First-principles data

With r2SCAN, we obtain for a neutral S vacancy (site 2 of 3) in CdZn5S3Se3 (R3) (24-atom cell, from the pure elements) a formation enthalpy of 4.0 eV.
With MACE-MPA-0 (machine-learned potential), we obtain for a neutral Sn antisite on the Se site (site 4 of 4) in Pb7SnSe8 (P-1) (32-atom supercell, referenced to the pure elements) a formation enthalpy of 2.2 eV.
With PET-OMat-S+D3(BJ) (machine-learned potential), we obtain for neutral H in an interstitial position in Bi3SbS2Te4 (P1) (30-atom supercell, referenced to the pure elements) a formation enthalpy of 0.5 eV.
With PBEsol+D3(BJ), we obtain for a neutral native Cd interstitial in Cd2Zn4SeTe5 (P3m1) (36-atom supercell, referenced to the pure elements) (remark: doubtful: it includes the strain energy of another functional's geometry) a formation enthalpy of 2.0 eV.
Calculations on a neutral missing Te atom (2-fold site) in Pt3Te8 (R-3) (33-atom supercell, Te-rich conditions) with optB88-vdW (remark: doubtful: it includes the strain energy of another functional's geometry) yield a formation enthalpy of 1.4 eV.
With HSE06, we obtain for a neutral missing Sc atom in Sc3Pd2Al3Si (P31m) (54-atom supercell, referenced to the pure elements) (remark: doubtful: it includes the strain energy of another functional's geometry) a formation enthalpy of 3.0 eV.
Calculations on a neutral Mo-on-Nb antisite in Nb2W3Mo2 (R-3m) (28-atom cell, from the pure elements) with PBEsol yield a formation enthalpy of 0.2 eV.
With PBEsol, we obtain for a neutral Ge vacancy (site 3 of 3) in Mo2Ge3 (C2/m) (30-atom cell, Mo-rich) a formation enthalpy of 2.8 eV.
Calculations on a neutral missing Sr atom in SrZnSi (P6_3/mmc) (24-atom supercell, referenced to the pure elements) with r2SCAN+SOC yield a formation enthalpy of 3.7 eV.
Calculations on a neutral missing As atom (site 5 of 6) in Ga3Al5As8 (Pmm2) (64-atom supercell, referenced to the pure elements) with LDA (remark: doubtful: it includes the strain energy of another functional's geometry) yield a formation enthalpy of 3.8 eV.
Calculations on a neutral missing In atom (site 2 of 4) in In4GaAs3Sb2 (Cm) (30-atom supercell, referenced to the pure elements) with PET-OMat-S (machine-learned potential) yield a formation enthalpy of 2.6 eV.
Calculations on a neutral Se vacancy in a sheet of Ta5Se2 (28-atom cell, Se-rich) with PBEsol yield a formation enthalpy of 2.5 eV.
Calculations on a neutral S-on-Te antisite (site 6 of 6) in WMoSTe3 (P3m1) (48-atom cell, from the pure elements) with PET-OMat-S (machine-learned potential) (remark: doubtful: it includes the strain energy of another functional's geometry) yield a formation enthalpy of -1.0 eV.
Calculations on a neutral Y antisite on the Rh site in Y2Rh3Au (R-3m) (24-atom supercell, referenced to the pure elements) with HSE06 (remark: doubtful: it includes the strain energy of another functional's geometry) yield a formation enthalpy of 1.1 eV.
Calculations on a neutral missing Al atom (12-fold site) in ScCoAl5 (P4/mmm) (28-atom supercell, referenced to the pure elements) with PET-OMat-S (machine-learned potential) yield a formation enthalpy of 1.7 eV.
Calculations on a neutral In vacancy (site 6 of 7) in In7P2As2Sb3 (P1) (28-atom cell, from the pure elements) with MACE-MPA-0 (machine-learned potential) yield a formation enthalpy of 1.3 eV.